First-principles data

Calculations on Al2Si2O5(OH)4 (Cc) with r2SCAN+rVV10 yield a nearest-neighbour bond length d(H–O) of 0.96 angstrom, a nearest-neighbour bond length d(Si–O) of 1.60 angstrom and a nearest-neighbour bond length d(Al–O) of 1.85 angstrom.

Calculations on TmCuAs$_{2}$ (P4/nmm) with r2SCAN yield a nearest-neighbour bond length d(Cu–As) of 2.49 angstrom, a minimum As–As interatomic distance of 2.72 angstrom and a nearest-neighbour bond length d(Tm–As) of 2.90 angstrom.

With r2SCAN+rVV10, we obtain for 2H-CrSe$_{2}$ a nearest-neighbour bond length d(Cr–Se) of 2.47 angstrom.

Calculations on NiVO4 (C2/m) with r2SCAN+U yield a nearest-neighbour bond length d(V–O) of 1.62 angstrom and a nearest-neighbour bond length d(Ni–O) of 1.86 angstrom.